Calculations on a single In atom adsorbed on Os(0001) with r²SCAN+rVV10 yield a nearest-neighbour distance to Os at the saddle point for the most facile hop of 2.77 Å, a transition-state height above the clean surface's topmost atom, for the lowest-barrier hop of 2.38 Å, a q_Bader(TS), lowest-barrier hop of 0.46 e and a magnitude of the adatom's Hirshfeld magnetic moment (spin only) at the easiest hop's transition state of 0.00 μ_B.

With HSE06, we obtain for nitrogen on the oxygen site with added hydrogen near the interface of a-SiO2 on a-InGaZnO4 (distance from interface 2 into the amorphous InGaZnO4: 6.3 Å) (remark: one site in one model; the passivant doesn't stay bonded at the defect; this method missed its lab check) a Fermi-contact term A_iso for N-14, atom of highest spin density, q = +5 of 46.7 MHz.

With HSE06 on r²SCAN geometries, we obtain for a Zn atom (bonded to 5 O; to 6 O without the defect; 3.01 Å from the defect) at an O vacancy holding two H (charge 0; as two H on metals; the missing O was bonded to 2 Ga and 2 Zn; nearest metals Ga at 2.2 Å, Ga at 2.4 Å, Zn at 2.5 Å, Zn at 2.6 Å and Ga at 3.6 Å) in a-GaZnO (Ga:Zn = 2:1) (remark: such values missed their lab check; a learned potential made the glass) a ⁶⁷Zn quadrupole coupling constant (C_Q) of 21.2 MHz.

With r²SCAN+rVV10 on rescaled r²SCAN geometries, we obtain for the B_i defect in hafnium carbide (Fm-3m, #225) (P_B2H6 = P_H2 = 1 bar, solid solution only, compounds not considered) (remark: not checked against measurements) a log10 of the equilibrium concentration of dissolved B in atoms per host atom at 100 °C of -32.5, a log10 of the equilibrium concentration of dissolved B in atoms per host atom at 400 °C of -15.5 and a log10 of the equilibrium concentration of dissolved B in atoms per host atom at 800 °C of -7.5.

With PBEsol + Landauer transport, we obtain for L1₂ Al3Sc Σ11 (113)[1-10] symmetric tilt grain boundary with Mn replacing Al (boundary loaded with 0.9 solute atoms per nm²) (remark: the same calculation in r2SCAN missed its lab check on pure metals' clean boundaries; what a magnetic solute adds depends strongly on the functional; may not be converged) a RA_↑ of 3.20 fΩ m² and a specific resistance of the spin-down channel of 3.41 fΩ m².

Calculations on the complexation reaction [Sb(OH)3] + H4SiO4 ⇌ [Sb(H3SiO4)(OH)2] + H2O in aqueous medium (ligand, in any protonation state: silicate) with ωB97M-V/SMD//B3LYP-D4 with no outer waters (remark: not checked against measurements, and ωB97M-V/SMD's mean absolute error on binding constants is 9.3 log units) yield a logarithmic equilibrium constant log K at 25 °C of 0.4 and a standard Gibbs free energy change for the reaction at 25 °C of -2.2 kJ mol⁻¹.

With DD-PBE0 on HSE06 geometries, we obtain for N on O's site next to Zr on Al's site in α-Al2O3 (R-3c) (charge -1, spin 1/2, about C1 symmetry, nucleus: Zr with 1 N at 2.06 Å and 5 O at 2.07 to 2.22 Å, part of the defect and with the most spin) a Voronoi spin population of the atom of 0.696 electrons.

Calculations on a surface Ta atom (bonded to 5 N, and to C of the adsorbate; 0.6 Å below the adsorbate-free surface's top heavy atom) beside intact adsorbed Pt(MeCp)Me3 on bare cubic TaN(100), distorted (coverage 0.65 per nm²) with RPBE ΔSCF on r²SCAN+rVV10 geometries (remark: its lab check passed, but had no case like this; the thin slab distorts; the surface is metastable, as it has a lower form; partly dissociated, with a bond stretched by over 18%; the slab is probably too thin, so it may be 0.4 eV off; its calibration, in a metal, may not carry over) yield a Ta 4f7/2 core-level binding energy (CLBE, Fermi-level reference, aligned to one measured peak) of 23.82 eV.

Calculations on an O atom (bonded to 1 In, 1 Ga and 1 Zn; 3.82 Å from the defect) at interstitial H (charge +1; as a hydroxyl; nearest metals In at 2.4 Å, In at 2.6 Å, Ga at 3.0 Å, In at 3.1 Å and In at 3.3 Å) in a-InGaZnO (In:Ga:Zn = 3:2:1) with r²SCAN (remark: such values missed their lab check; a learned potential made the glass) yield a ¹⁷O quadrupole coupling C_Q (eQV_zz/h) of 3.69 MHz and a ηQ of 0.87.

With HSE06, we obtain for an As DB [one Al, one Ga, one In back-bonded] near the Al2O3/As-terminated In0.5Ga0.5As(001) interface (1.1 Å into the In0.5Ga0.5As from interface 1, the upper As-terminated (001) face of In0.5Ga0.5As against Al2O3, total charge 0, reaction: As-H + H′2 → As-H′ + HH′) (remark: one path at one site in one model; an end point may not be fully relaxed; more than one step, with one saddle converged; not checked against measurements) a TS energy vs. isolated neutral passivated site + H2(g) of 1.41 eV.

Calculations on Ge_Zr–N_O in monoclinic zirconia (P21/c, #14) (charge +3, on the O site with 3 Zr at 2.05 to 2.16 Å, atom: Zr with 6 O at 2.03 to 2.25 Å and 1 N at 2.50 Å, 2.3 Å from the defect) with r²SCAN ΔSCF (remark: such values missed their lab check, which had only other elements) yield a Zr 3d binding energy shift with respect to the pristine bulk of 0.56 eV, an initial-state contribution to the Zr 3d core-level shift relative to the perfect crystal of 0.63 eV and a final-state relaxation contribution to the Zr 3d BE shift from the perfect-lattice value of -0.07 eV.

Calculations on an excess Ag atom in non-crystalline Si4O5N2 (charge state +1, EF at midgap, averaged over the lowest-energy site of each cell) with PBEsol on r²SCAN geometries (remark: not checked against measurements; a learned potential made the glass) yield a dissolution energy relative to bulk Ag of 1.92 eV and a solution energy referenced to the isolated Ag atom of -1.17 eV.

Calculations on the band of the antisymmetric Hf-O stretch of O bonded to four Hf (mixed with the symmetric Hf-O stretch of OH bonded to two Hf; Hf-O stretch of O bonded to C and Hf; one mode per cell) at the reacting site after the step O-H* + Hf(OMe)4 → O-Hf(OMe)3* + MeOH on hydroxylated m-HfO2(-111) (2.3 terminal OH and 2.3 μ-OH per nm²) (cell area 1.3 nm²) with r²SCAN+rVV10 (remark: the product may have lower forms) yield a mean bond length ⟨r⟩ of the stretching bonds of 2.141 Å and a longitudinal interatomic force constant (Cartesian IFC) of the bond of 4.8 eV/Å².

Calculations on the Ge_B defect in cubic boron arsenide (global-minimum configuration found for each charge state) with DD-r²SCAN (remark: not checked against measurements) yield a (+1/0) level relative to the valence band maximum of 1.81 eV, a pressure coefficient of the (+1/0) transition level relative to the valence band maximum of -4 meV/GPa and a ∂(E_CBM − ε(+1/0))/∂P of -2 meV/GPa.

Calculations on Ba-doped antipolar orthorhombic Pbca ZrO2 with 6.25% Ba on the cation sites and 3.12% charge-compensating O vacancies on the O sites (epitaxially strained to the (001) plane of the polar phase at +2% biaxial strain, in its own lowest-energy orientation, single Zr30Ba2O62 SQS) with r²SCAN+rVV10 yield a unit-cell volume per cation site of 34.78 Å³ and an in-plane film stress, averaged over the two in-plane directions (tensile > 0) of 4.2 GPa.

Calculations on an O atom (bonded to 1 In and 2 Zn at 1.86 to 2.12 Å) in a-InGaZnO (In:Ga:Zn = 5:1:6) (quenched sample no. 5, free of defects) with LAK on r²SCAN geometries (remark: such values missed their lab check; a learned potential made the glass) yield a ¹⁷O quadrupole coupling C_Q (eQV_zz/h) of 4.49 MHz.

Calculations on a gain peak (mostly the antisymmetric C-H stretch of CH3 bonded to C) in the infrared difference spectrum (after less before, reacting groups only, field normal to the surface, 20 cm-1 line width) of the step O-AlMe(OiPr)* + H2O → O-Al(OH)(OiPr)* + CH4 (earlier: AlMe2(OiPr) monomer binds at O-H and loses Me as CH4) on amorphous InGaZnO4 slab bearing 6.9 OH per square nanometer of surface (cell area 1.2 nm²) with r²SCAN+rVV10 (remark: not checked against measurements; one small patch, and a learned potential made the glass; the product may have lower forms) yield an IR intensity gained per cell (single-line equivalent at equal height) of 1.8 km/mol.

Calculations on the Al_i defect in c-boron nitride (defects of charge +1, ignoring scattering from mobile carriers) with PBEsol (partly with r²SCAN force constants) + T-matrix and Boltzmann transport (remark: the same calculation in r2SCAN missed its lab check on dopants that give free carriers; the defect's scattering is probably a little low; rough, as it's largely extrapolated to long waves; from a small supercell, whose images affect the defect strongly) yield a phonon heat conductivity for 1 × 10²¹ defects per cubic centimeter at 300 K of 59.6 W m⁻¹ K⁻¹.

Calculations on an added N atom (bonded to 1 N at 1.25 Å and 2 Ga at 1.88 to 1.92 Å; 1.1 Å into the amorphous InGa3Zn2O8 from the interface) at an O vacancy with 2 N in place of 2 O beside it (charge +6; 0.5 Å into the amorphous InGa3Zn2O8 from the interface) in a stack of a-HfO2-coated a-InGa3Zn2O8 with HSE06 ΔSCF (remark: atoms' shifts narrowly missed their lab check; one small model of the interface; includes a wider rearrangement of the stack; an unsure alignment; atoms move off their sites; the defect has rebonded away from its first site) yield a N 1s core-level binding energy referenced to the a-InGa3Zn2O8 VBM (calibrated against one experimental line) of 397.35 eV.

Calculations on a C atom (in C5H7O2; bonded to O and 2 C, and to C of the surface) of reacted acetylacetone (enol) (split into C5H7O2 (on C) and H (on C)) on symmetrically dimerized bare diamond(100)(2×1) surface (coverage 0.99 × 10¹⁴ cm⁻²) with HSE06 ΔSCF on r²SCAN+rVV10 geometries (remark: other products may be lower) yield an EB(C 1s) (adsorbate-free surface E_vac = 0, calibrated to one experimental line) of 292.02 eV and a C 1s BE shift from the substrate signal of 1.02 eV.

With r²SCAN + T-matrix and Boltzmann transport, we obtain for the Ir_Si defect in diamond cubic silicon (charge state -1, free-carrier scattering neglected, defect concentration 1 × 10²⁰ cm⁻³) (remark: this method missed its lab check on dopants that give free carriers; rough, as its electronic state depends on the k-points) an average inverse relaxation time for phonon-defect scattering at 1 THz of 12 ns⁻¹, an average inverse relaxation time for phonon-defect scattering at 1.5 THz of 1100 ns⁻¹, an average inverse relaxation time for phonon-defect scattering at 2 THz of 150 ns⁻¹, an average inverse relaxation time for phonon-defect scattering at 3 THz of 280 ns⁻¹, an average inverse relaxation time for phonon-defect scattering at 4 THz of 140 ns⁻¹ and an average inverse relaxation time for phonon-defect scattering at 6 THz of 120 ns⁻¹.

Calculations on the gas-phase dissociative ionization e⁻ + InCl2(hfac) → InCl(hfac)⁺ + Cl + 2 e⁻ (hfac: hexafluoroacetylacetonato) with r²SCAN-D4//ωB97X-D3(BJ) (remark: not checked against measurements) yield a thermochemical reaction threshold ΔE(0 K) of 11.59 eV.

Calculations on the reaction Ru(C2H5)(Cp)* → Ru(Cp)* + C2H5* on Ru(10-11) with harmonic transition-state theory on rev-vdW-DF2 (remark: this method missed its lab check on barriers; an adsorbate's ring lies on the surface, and has nearly left its metal; the barrier may be too low, as DFT didn't follow the whole path; the barrier may be far too high, as the path may not begin at the reactant's lowest pose) yield a log10(kf/s⁻¹) at 200 °C of 6.6, a log10(kf/s⁻¹) at 300 °C of 7.6 and a log10(kf/s⁻¹) at 400 °C of 8.3.

With HSE06, we obtain for Tc on Ge's site in rutile GeO2 (P42/mnm) (charge +2, spin 1/2, about D2h symmetry, nucleus: Ge with 6 O at 1.84 to 1.92 Å, 2.96 Å from the atom with the most spin, mean of 2 alike) a germanium-73 quadrupole coupling constant (QCC) of 11.6 MHz, a quadrupolar asymmetry parameter ηQ of 0.37, a Voronoi spin population of the atom of 0.017 electrons, a s-orbital spin population in the atom's PAW sphere of 0.010 electrons, a p-orbital spin population in the atom's PAW sphere of 0.011 electrons and an atomic d spin population ρd (PAW sphere) of 0.002 electrons.

With DD-PBE0 on HSE06 geometries, we obtain for Al_Hf–N_O in HZO (Pc, #7) (polar orthorhombic phase, Hf and Zr in alternate (001) planes, charge -1, spin 1/2, on the O site with 2 Hf and 1 Zr at a mean 2.11 Å, about C1 symmetry, nucleus: Hf with 6 O at 2.02 to 2.32 Å and 1 N at 2.23 Å, 2.23 Å from the atom with the most spin) (remark: this charge is never the stable one; the isotropic part lacks core polarization) a ¹⁷⁷Hf isotropic hyperfine parameter a_iso of -19.6 MHz and a ¹⁷⁷Hf anisotropic hyperfine parameter b (A∥ = a + 2b) of -0.68 MHz.

With HSE06, we obtain for O_As–V_As in zinc-blende gallium arsenide (F-43m, #216) (total spin moment of 0 μB in the +2 charge state and 1 μB in the +1 charge state, with a metastable structure in the +2 charge state) (remark: one charge is never the lowest (negative U); such energies were too low in their lab check) a vertical optical emission energy, conduction band to defect, charge +2 before capture of 0.49 eV and a vertical photoionization energy for hole emission from charge state +2 of 0.86 eV.

Calculations on vacancy-mediated Ca diffusion in tungsten disilicide (I4/mmm, #139) (replacing silicon, with a silicon-site vacancy as its partner) with RPBE on r²SCAN geometries (remark: the same calculation in r2SCAN missed its lab check; may not be converged with the cell's size) yield a Q at fixed vacancy concentration of 0.52 eV.

With PBEsol ΔSCF on r²SCAN geometries, we obtain for V_As–H_i in zinc-blende aluminum arsenide (F-43m, #216) (charge +2, atom: As with 4 Al at 2.40 to 2.50 Å, 4.0 Å from the defect) (remark: such values missed their lab check; one k-point can split like atoms by about 0.3 eV) an As 3d binding energy shift with respect to the pristine bulk of 0.73 eV.

With ωB97X-D3(BJ), we obtain for the protolysis transition state (RhCl3 + (CH3)2NNH2 → Rh(CH3N(CH3)NH)Cl2 + HCl, gas phase) (along the singlet reaction coordinate) a magnitude of the imaginary wavenumber of 695 1/cm and a sum of Hirshfeld atomic charges Σq over the fragment from reactant 1 of -0.39 e.

With LAK on r²SCAN geometries, we obtain for an O atom (bonded to 1 In and 2 Ga at 1.83 to 2.15 Å) in amorphous In-Ga oxide (In:Ga = 2:1) (defect-free, quenched sample 5) (remark: such values missed their lab check; a learned potential made the glass; the sign means little, as η is near 1) a ¹⁷O quadrupole coupling C_Q (eQV_zz/h) of -3.97 MHz.

Calculations on Co substituting for Al at the coincidence interface of Al-terminated θ-CuAl2(001) with Ti(0001) (in place of the most compressed Al, solute density 1 per 1.08 nm², commensurate at 3:15 surface cells, rotated through 15°, Ti lattice strained by 0.1% and -3.6%) with r²SCAN (remark: not checked against measurements; an idealized interface, with no sites tried inside the Ti; the partner has distorted; may depend strongly on the coverage; the host has moments that may be an artifact; the interface was relaxed in a higher electronic state) yield a segregation energy relative to a substitutional site in bulk CuAl2 (negative = favorable segregation) of -0.90 eV.

Calculations on Cu on Zn's site next to S on O's site in wurtzite ZnO (P63mc) (charge +2, spin 1/2, about C1 symmetry, nucleus: Cu with 2 O at 1.82 Å, 1 S at 2.18 Å and 2 Zn at 2.59 to 2.72 Å, part of the defect and with the most spin) with PBEsol on HSE06 geometries (remark: not checked against measurements) yield an e²Qq/h for ⁶³Cu of -30.1 MHz.